Sc6As2S [C2/m], (110) surface, 3.5 Å film by LDA => vacuum work function 3.11 eV
monoclinic Al3GaS4I4 [Cm] by rVV10 => directionally averaged hole effective mass (harmonic mean) 0.782 m0, Voigt–Reuss–Hill shear modulus 12.82 GPa, VRH-averaged elastic modulus E 31.99 GPa, highest phonon frequency at q = 0 for the cell used in the calculation 413.7 cm-1, mixing energy relative to GaSI and AlSI in the Pmn21 structure 0.661 meV atom⁻¹, isotropic Poisson ratio (VRH) 0.248